Calculated properties

Formula & Case & Method & Result \\
\hline
the gas-phase reaction Hf(CH3O)(MeCp)2(CH3) + cyclo[OSiH2OSiH2OSiH2] → Hf(OSiH2OSiH2OSiH2(cyclo[C(CH3)CHCHCHCH]))(CH3O)(MeCp)(CH3) & second reactant: a molecular model of a siloxane ring of three Si; surface modeled: silica & ωB97X-D3(BJ) & Hf-C distance (broken bond, in the product) 3.78 Å; Hf-C Mayer bond order (broken bond, in the product) 0.05; Hf-O distance (new bond in the product) 1.98 Å; Hf-O Mayer bond order (new bond in the product) 0.88; Si-C distance (new bond in the product) 1.91 Å; Si-C Mayer bond order (new bond in the product) 0.85 \\
the reactant complex of the gas-phase reaction Hf(MeCp)2(CH3)2 + Si(OH)(CH3)(OSiH3)2 → Hf(OSi(CH3)(OSiH3)2)(MeCp)2(CH3) + CH4 & singlet; second reactant: a molecular model of a silanol beside a methyl; surface modeled: a low-k organosilicate & ωB97X-D3(BJ) & Hf-C distance (bond that the reaction breaks) 2.29 Å; Hf-C Mayer bond order (bond that the reaction breaks) 0.97; H-O distance (bond that the reaction breaks) 0.97 Å; H-O Mayer bond order (bond that the reaction breaks) 0.85; Hf-O distance (bond that the reaction forms) 3.73 Å; Hf-O Mayer bond order (bond that the reaction forms) 0.06 \\